Simulation summary

r2SCAN gives a two-dimensional (2D) nanosheet of Zr2S2SeTe a calculated E_g of 0.45 eV.
PET-OMAD-S (machine-learned potential) gives ordered Hg0.5Zn0.5Te (space group P3m1) ((0001) biaxial strain, ε = +1.5%) an energy relative to the unstrained structure of 3.402 meV atom⁻¹ and an average of the two in-plane principal stresses (tension taken as positive) of 1.154 GPa.